DFT results

At the HISS level, an O vacancy with 2 added H near the a-SiO2/a-InGaZnO4 interface (model 2) (1.2 angstroms inside the InGaZnO4 (amorphous) from interface 1) (remark: one site in one model; the defect moves or rebonds away from this site; a nearby site is lower; a lower structure may be missing; the passivant doesn't stay bonded at the defect; an unsure charge correction; not checked against measurements) shows a total binding energy with respect to 2 isolated H atoms (positive = stable), Fermi level at the a-InGaZnO4 valence band edge of 11.99 eV and a passivation energy gain relative to 2 free H atoms (positive = bound), for a midgap Fermi level in a-InGaZnO4 of 8.44 eV.